First-principles data

Compound & Space group & Method & Plasma energy ħω_p [eV] & RMS Fermi velocity [×10⁵ m/s] & Figure of merit ρ$_{0λ}$ [×10⁻¹⁶ Ω m²] & ω$_p$,min [eV] & Plasma frequency along the direction where it is highest [eV] & ρλ product along the best axis [×10⁻¹⁶ Ω m²] \\
\hline
MnZn2 & I4/mmm & r2SCAN meta-GGA & 7.44 & 9.30 & 9.12 & 7.44 & 7.45 & 9.11 \\
Ca2Pt2Sn & C2/c & r2SCAN meta-GGA & 3.48 & 4.56 & 20.0 & 2.62 & 4.73 & 11.8 \\
LaRh$_3$ & No. 194 & r2SCAN meta-GGA & 3.56 & 3.20 & 13.5 & 3.19 & 3.73 & 12.4 \\
Y$_2$FeRhAl$_4$ & No. 38 & r2SCAN meta-GGA & 2.77 & 2.90 & 19.8 & 1.99 & 3.40 & 13.2 \\
Sc$_3$Zn$_4$Ga$_2$ & No. 12 & r2SCAN meta-GGA & 4.09 & 4.90 & 15.2 & 3.56 & 4.63 & 12.4 \\
HfMn$_4$B$_2$ & No. 65 & r2SCAN meta-GGA & 3.27 & 3.45 & 17.5 & 1.59 & 4.20 & 10.3 \\
MnGa$_5$ & No. 140 & r2SCAN meta-GGA & 3.82 & 4.45 & 16.6 & 3.65 & 4.14 & 15.5 \\
Sc$_6$Pd$_5$Si & No. 65 & r2SCAN meta-GGA & 4.02 & 4.33 & 14.3 & 3.77 & 4.23 & 12.6 \\
NiZnGe & I4/mmm & r2SCAN meta-GGA & 6.07 & 7.45 & 10.3 & 5.57 & 6.31 & 9.52 \\
Ca$_4$Mg$_3$Zn$_2$ & No. 12 & r2SCAN meta-GGA & 3.79 & 4.89 & 17.8 & 2.98 & 4.59 & 14.0 \\
LaPdAu$_4$ & No. 187 & r2SCAN meta-GGA & 4.61 & 6.16 & 15.3 & 3.81 & 5.88 & 10.2 \\
Ca$_2$IrIn$_3$ & No. 194 & r2SCAN meta-GGA & 3.58 & 5.10 & 20.5 & 3.57 & 3.58 & 20.0 \\